Task: estimate the RPBE//rev-vdW-DF2 result for CH2 on Mo(110) with 6.2 preadsorbed I atoms per nm² (surface cell area 1.12 nm²) (remark: the same calculation in rev-vdW-DF2 missed its lab check on clean surfaces).
Answer: formation energy ΔEf with respect to gaseous CH4 and H2 1.24 eV and weakening of adsorption relative to the clean surface (positive if weaker) 0.53 eV

Q: What does r²SCAN+rVV10//rev-vdW-DF2 give for CH2OH on the methylcyclopentadienyl-modified Ir(111) slab (initial MeCp surface density 1.9 per nm²) (surface cell area 1.61 nm²) (remark: the same calculation in rev-vdW-DF2 missed its lab check on clean surfaces)?
A: The E_f [CH4(g)/H2O(g)/H2(g) reference] is 0.92 eV.

Task: estimate the r²SCAN+rVV10//rev-vdW-DF2 result for CH3CHI(ads) on Ru(0001) precovered with cyclopentadienyl (Cp) groups at 1.9 per nm² (surface cell area 1.59 nm²) (remark: the same calculation in rev-vdW-DF2 missed its lab check on clean surfaces; an adsorbed state may be short-lived).
Answer: E_f [CH4(g)/HI(g)/H2(g) reference] 2.09 eV

Task: estimate the optB88-vdW//rev-vdW-DF2 result for cyclo[C(CH2O)CHCHCHCH] adsorbed on Rh(100) (remark: the same calculation in rev-vdW-DF2 missed its lab check).
Answer: E_f [H2O(g)/CH4(g)/H2(g) reference] 4.37 eV